Q: What does r2SCAN meta-GGA give for a (102̄)-oriented surface of SrInTaO₅ (space group C2/c, No. 15) (O termination above O and SrInTaO, from the bulk band edges)?
A: The CBM depth below vacuum is 2.58 eV.

Q: What does r2SCAN+U give for the (101) surface of Ba2YFe3O8 (space group P4/mmm) (ending in O over BaFe, from the bulk band edges)?
A: The CBM depth below vacuum is 2.40 eV.